Computed values

formula	case	method	remark	IR intensity per cell with the field normal to the surface [km/mol]
silicon (001) (clean, 2x1 reconstruction)	band of the antisymmetric Si-Cl stretch of Cl bonded to Si (one mode per cell) at the reacting site after the step SiH2Cl2(g) → SiHCl2* + H* (at the two atoms of one dimer (bare Si and bare C)), 2.4 nm² cell	r2SCAN+rVV10	not checked against measurements; this method's intensities are noisy on Si and Ge, and weak ones by twofold or more; the product may have lower forms	0.0